Simulation summary

With r2SCAN + SOC, we obtain for valence-band holes in Bi2 Mg1 Sr2 (No. 36) (remark: The undoped crystal's own electrons and holes change the coefficient by 10 μV/K or more up to 10¹⁸ per cm³ at 600 K and up to 10¹⁹ at 900 K, and the second set's often at heavier doping and lower temperature too. Those values hang on the gap, and on giving electrons and holes the same relaxation time. r2SCAN usually makes a gap too narrow. HSE06 gives these bands a gap of 0.47 eV) a thermopower S with 1e+18 carriers/cm³ at 300 K of 405 μV/K, a thermopower S with 1e+19 carriers/cm³ at 300 K of 220 μV/K, a thermopower S with 1e+20 carriers/cm³ at 300 K of 81 μV/K and a thermopower S with 1e+21 carriers/cm³ at 300 K of 19 μV/K.
Calculations on Ba1 Co3 H2 O10 V2 (No. 166) with hybrid DFT (HSE06) yield an optical permittivity ε_opt of 3.82, an index of refraction of 1.96, a Δn of 0.001, a sub-bandgap reflectance of 0.105 and an electronic polarisability of 24.6 Å³ per formula unit.
Calculations on Sn2Se3 (P-3m1) with PBEsol + SOC yield an electrical resistivity along the a axis at 300 K of 71 μΩ cm and an electrical resistivity along the c axis at 300 K of 75 μΩ cm.
Calculations on B2 Ni1 O6 Sn1 (No. 148) (at 300 K) with r2SCAN+U yield a κL ∥ a (within one 100 nm grain) of 10 W/m·K, a lattice contribution to the thermal conductivity along b within one grain of size 100 nm of 10 W/m·K and a phonon thermal conductivity in the c direction inside one 100 nm grain of 7.5 W/m·K.
With r2SCAN + SOC, we obtain for cadmium polonide (No. 216) (remark: The undoped crystal's own electrons and holes change the coefficient by 10 μV/K or more up to 10¹⁹ per cm³ at 300 K, up to 10¹⁹ at 600 K and up to 10²⁰ at 900 K, and the second set's often at heavier doping and lower temperature too. Those values, of which some even have their sign reversed, hang on the gap, and on giving electrons and holes the same relaxation time. r2SCAN can close a real gap. HSE06 gives these bands no gap) an intrinsic thermopower at 300 K of -54 μV/K, an intrinsic thermopower at 600 K of -48 μV/K and an intrinsic thermopower at 900 K of -43 μV/K.
With DFT (r2SCAN), we obtain for molybdenum trioxide (No. 173) (at 300 K) a frequency at 50% cumulative lattice thermal conductivity for 100 nm grains of 91 cm-1 and a frequency at 90% cumulative lattice thermal conductivity for 100 nm grains of 248 cm-1.
Calculations on Co(BF4)2 (C2/c) with r2SCAN+U+rVV10 yield a heat capacity per unit mass at constant volume and 298 K of 0.806 J/g·K.
Calculations on N2 Sr6 Te3 (No. 167) with r2SCAN+rVV10 yield a phonon free energy at 50 K of 27 meV atom⁻¹, a phonon free energy at 100 K of 22 meV atom⁻¹, a phonon free energy at 200 K of -2 meV atom⁻¹, a phonon free energy at 298 K of -37 meV atom⁻¹, a phonon free energy at 600 K of -186 meV atom⁻¹ and a phonon free energy at 1000 K of -444 meV atom⁻¹.